| formula | case | method | remark | result |
|---|---|---|---|---|
| amorphous SiO₂ surface bearing 4.1 OH groups per nm² | reaction O-H* + Mo(PhEt)2 → O-Mo(PhEt)(PhEt·H)* (Mo(PhEt)2 = bis(ethylbenzene)molybdenum) at a full inhibitor layer of acetic acid (bound by AcOH + OH* → C2H3O2* + H2O; 3.4 per nm²), less one molecule per cell,, 1.45 nm² cell, gas at 10 Pa | transition-state theory on HSE06-D3(BJ)//r²SCAN+rVV10 | not checked against measurements; a structure isn't fully relaxed; an unconfirmed saddle; one patch of a glass that a learned potential made; the slab has a lower form; with estimated vibrations | log10 of the rate constant of the reaction from the adsorbed state in s⁻¹ (250 °C) -9.9 |
| amorphous Al2O3 with 7.2 OH per nm² | reaction [C5H7O2]* + MoOF4 → F* + [C5H7O2]MoOF3* at a full inhibitor layer of acetylacetone (enol) (bound by Hacac + OH* → C5H7O2* + H2O; 3.6 per nm²), less one molecule per cell,, 1.11 nm² cell, gas at 10 Pa | transition-state theory on HSE06-D3(BJ)//r²SCAN+rVV10 | not checked against measurements; one patch of a glass that a learned potential made; the slab has a lower form; with estimated vibrations | log10 of the rate constant of the reaction from the adsorbed state in s⁻¹ (400 °C) -1.9 |
| amorphous Si₃N₄ with surface densities of 4.3 NH₂ and 4.3 NH per nm² | reaction [C2H3O2]* + Hf(OtBu)4 → OtBu* + [C2H3O2]Hf(OtBu)3 (Hf(OtBu)4 = tetrakis(tert-butoxo)hafnium) at a full inhibitor layer of acetic acid (bound by AcOH + NH2* → C2H3O2* + NH3; 4.3 per nm²), less one molecule per cell,, 1.16 nm² cell, gas at 10 Pa | transition-state theory on HSE06-D3(BJ)//r²SCAN+rVV10 | not checked against measurements; an unconfirmed saddle; crowded by its periodic images; its edge-sharing tetrahedra may be unusually reactive; one patch of a glass that a learned potential made; the slab has a lower form; with estimated vibrations | log10 of the rate constant of the reaction from the adsorbed state in s⁻¹ (250 °C) -20.4 |
| clean ruthenium (0001) surface | reaction Ru(chd)(CO)3 → C9H7O3Ru* + H* (by C-H scission; Ru(chd)(CO)3 = tricarbonyl(1,3-cyclohexadiene)ruthenium) at a full inhibitor layer of butylphosphonic acid (bound by BuPO3H2 → PC4H10O3* + ½ H2; 5.7 per nm²), 1.57 nm² cell, gas at 10 Pa | transition-state theory on r²SCAN+rVV10 | not checked against measurements; a surface atom is drawn up, over an unknown barrier; from a constrained structure, not a true saddle; the reference layer relaxed to a lower form; with estimated vibrations | log10 of the rate constant of the reaction from the adsorbed state in s⁻¹ (250 °C) -57.9 |
| amorphous HfO2 with 6.7 OH per nm² | reaction Hf(NEtMe)4 → HfC12H32N4(H)* (in which the surface's O-H bond parts, with what it took from the surface in brackets; Hf(NEtMe)4 = tetrakis(ethylmethylamido)hafnium) at a full inhibitor layer of acetylacetone (enol) (bound by Hacac + OH* → C5H7O2* + H2O; 3.3 per nm²), 1.19 nm² cell, gas at 10 Pa | transition-state theory on rev-vdW-DF2//r²SCAN+rVV10 | not checked against measurements; crowded by its periodic images; one patch of a glass that a learned potential made; with estimated vibrations | log10 of the rate constant of the reaction from the adsorbed state in s⁻¹ (250 °C) -5.1 |
| clean tungsten (110) surface | reaction Mo(cht)(CO)3 → C10H7MoO3* + H* (by C-H scission; Mo(cht)(CO)3 = tricarbonyl(cycloheptatriene)molybdenum) at a full inhibitor layer of 3-hexyne (bound by hexyne → C6H9* + ½ H2; 3.4 per nm²), 1.48 nm² cell, gas at 10 Pa | transition-state theory on optB88-vdW//r²SCAN+rVV10 | not checked against measurements; from a constrained structure, not a true saddle; the top may be a constrained point on the way into the layer; with estimated vibrations | log10 of the rate constant of the reaction from the adsorbed state in s⁻¹ (250 °C) -23.7 |